Calculated properties

PBEsol run on tetragonal FeMnTi2 [P4/mmm], P4/mmm site ordering, fraction of unlike pairs = 33% finished: V/N = 12.5 Å³/atom
PET-MAD-S 1.6 (machine-learned potential) run on cubic TaRb2Br6 [Fm-3m] finished: V/N = 32.9 Å³/atom
PET-OMat-S (machine-learned potential) run on hexagonal Co3Ir3W2 [P-6m2], ε_biax = +0.75% in the (11-20) plane finished: V/N = 13.5 Å³/atom
PET-MAD-S 1.6 (machine-learned potential) run on InGa4AlP6 [Pmm2], +3% uniaxial strain along [001] finished: V/N = 21.4 Å³/atom